First-principles data

compound  symmetry  system  theory  remark  result
Cl/Cu(100) with 1.0 Cl atoms nm⁻² adsorbed on the originally clean surface  -  removal of one surface atom as Cu(g), surface area of 1.01 nm² per cell  rev-vdW-DF2//r2SCAN+rVV10  not checked against measurements; an upper bound  energy required for removal at the least strongly held site found, any ligands being taken from the surface 3.91 eV
InGaZnO4 (IGZO)  P2/m  Li_Zn-N_O associate, Ga and Zn ordered in rows, charge -1, spin 1/2, on the O site with 2 Ga and 2 Zn at a mean 2.03 Å, about Cs symmetry, nucleus: O with 1 Ga at 2.00 Å and 3 In at 2.19 to 2.21 Å, 2.79 Å from the atom with the most spin, mean of 2 alike  DFT-HSE06  -  ¹⁷O hyperfine coupling (Axx + Ayy + Azz)/3 -7.99 MHz; ¹⁷O axial hyperfine parameter b with A∥ = a + 2b -4.17 MHz; ¹⁷O NQCC -1.05 MHz; asymmetry parameter η 0.21; spin density integrated over the atom's Voronoi cell 0.022 electrons; integrated s spin density inside the atomic PAW sphere 0.001 electrons
bare W(110)  -  isopropoxodimethylaluminium adsorbed on a full inhibitor layer of acetic acid (bound by AcOH → C2H3O2* + ½ H2; 7.4 per nm²), less one molecule per cell,, 1.48 nm² cell  r2SCAN+rVV10  not checked against measurements; a better pose may have been missed; the adsorbed precursor has a lower state, perhaps behind a barrier  adsorption energy for molecular (undissociated) adsorption, negative if favorable -0.46 eV
Ru(0001) with one hcp-bound O atom per four top-layer Ru atoms (2×2 periodicity)  -  surface Ru atom (bonded to O and 9 Ru, and to 2 C of the adsorbate; 0.9 Å below the adsorbate-free surface's top heavy atom) beside the adsorbed product of the step Ru(dmbd)(CO)3 → C9H9O3Ru* + H* (Ru(dmbd)(CO)3 dissociates at a C-H bond of one of the diene's methyls; dmbd = 2,3-dimethylbutadiene), adsorbed at an areal density of 0.99/nm²  r2SCAN+rVV10  the product may have lower forms  Ru–O bond length 2.04 angstrom; Ru-Ru bond length (min) 2.64 angstrom; max. Ru-Ru bond distance 2.83 angstrom; closest Ru–C contact distance to the adsorbate 2.22 angstrom; longest Ru–C bond length to the adsorbate 2.24 angstrom
first intermediate in the aqueous cleavage of the Si-Si bond of Si(OSiH3)(SiH3)(OH)-SiH3 (a cluster model of silicon with oxygen) by HF2⁻  -  3 further explicit waters, etchant at 1 mol/L, associative path; at this point: adduct  B3LYP-D4/C-PCM  -  internuclear distance of the scissile Si–Si bond to the leaving group 2.350 angstrom; d(Si–F) of the new bond 1.979 angstrom; angle subtended at the central atom by the added group and the leaving group 81 °
an isolated pair of neutral Be and Pb atoms  -  lowest electronic state found, head-on collision, by centre-of-mass energy  scalar-relativistic PBE0  not checked against measurements  minimum approach distance at an energy of 300 eV 0.622 angstrom; minimum approach distance at an energy of 1000 eV 0.4064 angstrom; minimum approach distance at an energy of 3000 eV 0.2597 angstrom
a-TiO2 (4.1 OH/nm²)  -  reaction [C6H6N]* + TiCl4 → Cl* + [C6H6N]TiCl3 at a full inhibitor layer of aniline (bound by aniline + OH* → C6H6N* + H2O; 2.7 per nm²), A = 1.46 nm² per cell  optB88-vdW//r2SCAN+rVV10  not checked against measurements; a lower path may exist; from a constrained structure, not a true saddle; one patch of a glass that a learned potential made; the products lie above the transition state; the top may be a constrained point on the way into the layer  saddle-point energy relative to the isolated reactants -0.76 eV
gas-phase reaction GaMe3(PMe3) → GaMe3 + PMe3  -  -  r2SCAN-D4//PBE0-D3(BJ)  this method missed its lab check  ΔH_diss(298 K) of the bond 77.7 kJ mol⁻¹
a-SiO2 (4.1 OH/nm²)  -  reaction [C4H9O3P]H* + Mo(NtBu)2(NMe2)2 → [C4H9O3P]Mo(NtBu)2(NMe2)* + HNMe2 (Mo(NtBu)2(NMe2)2 = bis(tert-butylimido)bis(dimethylamido)molybdenum) at a full inhibitor layer of butylphosphonic acid (bound by BuPO3H2 + OH* → PC4H10O3* + H2O; 3.4 per nm²), A = 1.45 nm² per cell  rev-vdW-DF2//r2SCAN+rVV10  not checked against measurements; one patch of a glass that a learned potential made; the slab has a lower form  reaction energy with the products still adsorbed, referenced to the separated reactants -0.74 eV; overall reaction energy, separated reactants to separated products -0.31 eV
near-interfacial V_O in an amorphous HfO2/InGaZn4O7 bilayer, both layers amorphous  -  1.8 Å into the amorphous HfO2 from interface 1, total charge +2, reaction: H in the O vacancy + H on a nearby anion → the vacancy + H2  HISS  one path at one site in one model; may include a change elsewhere in the stack; the reactants have a lower arrangement; not checked against measurements  activation energy of the forward reaction 0.09 eV; energy of the final state relative to the initial state -0.82 eV
As dangling bond (backed by one Al, one Ga and one In) with S in place of the As near the interface of Al2O3 on As-terminated In0.5Ga0.5As(001)  -  site in In0.5Ga0.5As, distance to interface 2 = 0.8 Å, lower (001) face with As termination, next to Al2O3  HISS  one site in one model; the defect moves or rebonds away from this site; not checked against measurements  passivation reaction energy (negative if exothermic) exchanging atoms with orthorhombic S8 and grey As (Fermi level at mid-gap of In0.5Ga0.5As) -1.03 eV
gaseous GeS2⁻  -  doublet, anion of: germanium disulfide  ωB97X-D3(BJ)  -  harmonic vibrational wavenumber (mode 1 of 3, in increasing order) 160 cm^-1; harmonic vibrational wavenumber (mode 2 of 3, in increasing order) 454 cm^-1; harmonic vibrational wavenumber (mode 3 of 3, in increasing order) 517 cm^-1
the aqueous cleavage of the Si-O bond of Si(OSiH3)2F-OSiH3 (a cluster model of SiO2) by water (helped by NH3)  -  3 further explicit waters, etchant at 1 mol/L, associative path  ωB97M-V/SMD//B3LYP-D4  this method missed its lab check; the change with temperature is unreliable  ΔG‡(80 °C, largest rise from reactants or any earlier minimum) 67.0 kJ mol⁻¹; log₁₀(k_TST/s⁻¹) per bond (80 °C, [etchant] = 1 M) 3.0
dissociative electron attachment to gas-phase SiF2Br2 yielding F⁻ and SiFBr2  -  -  CCSD(T)//ωB97X-D3(BJ)  not checked against measurements  thermochemical threshold Eth(0 K) 3.34 eV
single Ag atom on freestanding pristine monolayer 1T-ZrS2  -  -  r2SCAN+rVV10  not checked against measurements; may not be converged  cross-layer diffusion barrier starting at the landing site 2.95 eV
a-HfO2 (6.7 OH/nm²)  -  reaction O-H* + HfI4 → O-HfI3* + HI at a full inhibitor layer of butylphosphonic acid (bound by BuPO3H2 + OH* → PC4H10O3* + H2O; 3.3 per nm²), 1.19 nm² slab cell, gas phase at 10 Pa  transition-state theory on ωB97M-V//r2SCAN+rVV10  not checked against measurements; from a constrained structure, not a true saddle; one patch of a glass that a learned potential made; the true top may be higher; with estimated vibrations  log10 of the rate constant from the adsorbed state in s⁻¹ at 250 °C 2.9
thermal ALD growth of RhSi on silicon-terminated RhSi(011) (MnP structure type, b < a < c) from rhodium acetylacetonate, Rh(acac)3, followed by SiH3Cl  -  doses: 10 Pa for 2 s then 100 Pa for 10 s, with 5 s purges, acac: acetylacetonate  a mean-field microkinetic model on RPBE//rev-vdW-DF2 (worse than guessing on published processes)  this model missed its lab check; growth from the precursor alone may be false; the model has no sink for the precursor's carbon, so any that stays limits growth; some by-products' volatility is assumed; no growth of RhSi; that may be false, as this functional puts deposition too far uphill; not yet steady  net number of Rh atoms deposited per unit area per cycle at 200 °C 0.00 atoms/nm²; net number of Si atoms deposited per unit area per cycle at 200 °C 0.00 atoms/nm²
HfZrO4 (HZO)  Pc  N_O-N_O associate, polar orthorhombic phase, Hf and Zr in alternate (001) planes, charge +4, at a 4-fold site of O, C1 symmetry, atom: one of the defect's two N, with 1 N, 2 Hf and 1 Zr as neighbours  DFT-r2SCAN  -  largest wavenumber from the one-atom partial Hessian (rest of the lattice frozen) 1584 cm^-1; middle principal Einstein frequency of the atom with the rest of the lattice held fixed 402 cm^-1; Einstein wavenumber along the softest principal axis (all other atoms fixed) 247 cm^-1
an N dangling bond (backed by two Si) with added H near the interface of SiO2 on Si3N4  -  4.4 Å into the amorphous Si3N4 from interface 1  DFT-HSE06  one site in one model; shallow levels aren't counted; a lower structure may be missing  q for E_VBM ≤ EF ≤ E_CBM in a-Si3N4 0.00 e
amorphous In-Ga-Zn-O (In:Ga:Zn = 4:2:3)  -  O atom (bonded to 2 In and 1 Ga; to 2 In and 2 Ga without the defect; 3.03 Å from the defect) at an O vacancy holding one H (charge +1; as H on metal; the missing O was bonded to 1 In, 1 Ga and 1 Zn; nearest metals Ga at 2.0 Å, Zn at 2.0 Å, In at 2.2 Å, In at 3.2 Å and In at 3.3 Å)  DFT-r2SCAN  not checked against measurements; a learned potential made the glass; includes a lasting rearrangement of the glass; without the cell's charged background, about 0.2 eV higher per unit of positive charge; with the core hole its sign may differ  initial-state chemical shift of the O 1s binding energy from its mean in the defect-free film 0.20 eV; defect-induced initial-state shift in the O 1s binding energy of the same atom -0.35 eV
zircon-type hafnium orthosilicate  -  Sb_Hf center, q = -1  DFT-r2SCAN  such values missed their lab check  O 1s ΔBE (initial state, defective minus perfect crystal, 4-atom average at 2.2 Å from the defect center) -0.59 eV; O 1s ΔBE (initial state, defective minus perfect crystal, 4-atom average at 2.4 Å from the defect center) -0.55 eV
dissociation of adsorbed SiClN(CH3)2 into adsorbed N(CH3)2 and SiCl on the Si-terminated C54 TiSi2(111) surface  -  -  harmonic transition-state theory on optB88-vdW//rev-vdW-DF2  the same calculation in rev-vdW-DF2 missed its lab check on barriers; a lower minimum than the products' lies just after the saddle  log10 of the backward rate constant in site⁻¹ s⁻¹ at 300 °C and unit coverages 9.6
AlN(0001) slab in which three of every four top aluminum atoms carry NH2 and the fourth carries NH3  -  reaction N-H* + Hf(MeCp)2Me2 → N-Hf(MeCp)2Me* + CH4 (with that N pulled off the surface in the product's settled form, so that the unit has no bond to the surface; Hf(MeCp)2Me2 = dimethylbis(methylcyclopentadienyl)hafnium), 1.00 nm² slab cell, gas phase at 10 Pa  transition-state theory on rev-vdW-DF2//r2SCAN+rVV10  this method missed its lab check on sticking probabilities; a product has no bond to the surface, and might desorb; the polar slab has an unscreened field; the saddle covers only part of the step  log₁₀ of the net reaction rate per surface site (s⁻¹) at 150 °C, side reactions ignored -19.3; log₁₀ of the net reaction rate per surface site (s⁻¹) at 250 °C, side reactions ignored -16.0; log₁₀ of the net reaction rate per surface site (s⁻¹) at 350 °C, side reactions ignored -13.8; log₁₀ of the net reaction rate per surface site (s⁻¹) at 450 °C, side reactions ignored -12.1
otherwise clean GaN(11-20)  -  reaction OH* → O* + H* (decomposition of an adsorbed fragment; the group's H moves to a surface N atom that is three or more bonds from its site, and its O atom bonds to a surface Ga atom that is two bonds from its site) at two bonded surface atoms (Ga-OH and N-H), 1.14 nm² cell  r2SCAN+rVV10  not checked against measurements  reaction energy 1.26 eV